A (210) slab of Bi2Cu(SeO3)4 (space group P2_1/c) was studied in r2SCAN meta-GGA (remark: may be polar), where its surface energy equals 0.36 J m-2. Within r2SCAN meta-GGA, body-centered cubic Nb is found to have a relative spread of the superconducting gap over the Fermi surface (r2SCAN, with any SOC correction) of 22 %, a London penetration depth λ_L in the clean limit of 34 nm, an intrinsic coherence length ξ_0 (r²SCAN, SOC-corrected where applicable) of 16 nm, a λ_ep⟨(ħω)²⟩ in r²SCAN, including any correction for spin–orbit coupling of 368 meV² and an Allen-Dynes logarithmic average frequency ω_ln (r2SCAN, any SOC correction included) of 11.0 meV. Within G₀W₀@r²SCAN, MgPt5Be4 (space group P4/mmm) is found to have an inelastic lifetime τ of 2 eV electrons in the G0W0 approximation of 12.2 fs, an inelastic mean free path of electrons at 2 eV from one-shot GW of 12.8 nm, an inelastic mean free path of electrons at 5 eV from one-shot GW of 2.5 nm, a G0W0 quasiparticle lifetime of holes 2 eV below the Fermi level of 18.6 fs and a hot-hole inelastic mean free path λ_h at 2 eV from one-shot GW of 8.83 nm. Li4Bi2O5 (space group P-1) was studied in r2SCAN meta-GGA, where its rigidity modulus equals 34 GPa and its E equals 85 GPa. A (100) slab of Nb5Ge (space group Cmmm) was studied in r2SCAN meta-GGA, where its work function equals 4.45 eV. A (001) slab of RaSrTi2O6 (space group P4/mmm) was studied in r2SCAN meta-GGA, where its surface energy equals 0.87 J m-2. SrThBr6 (space group Pmma) was studied in r²SCAN+rVV10, where its volumetric mass density equals 5.57 g/cm3, its signed distance to the hull of all other phases (positive above) equals 32 meV per atom and its cohesion energy equals 4.26 eV/atom. A (110) slab of Ba2In2Se5 (space group Pbca) was studied in r2SCAN meta-GGA, where its surface energy equals 0.47 J m-2. Within Boltzmann equation in r²SCAN+U, CuMgV2O7 (space group P2/c) is found to have a mean fractional phonon linewidth ⟨Γ/ω⟩ at room temperature from r²SCAN+U of 9.4 %. Pr4Ge2Cl3 (space group P-3m1) was studied in r²SCAN with the coupling to phonons, where its linear specific heat coefficient at the r2SCAN level equals 8.79 mJ/(mol K²). MgBeSi2Sb4 (space group I-4) was studied in HSE06 hybrid DFT, where its average volume per atom equals 27.2 A^3/atom. Within HSE06+D3, CuN3 (space group I4_1/amd) is found to have a computed band gap E_g of 2.71 eV. In experiments on CuN3 (I41/a), the band gap is 4.17 eV.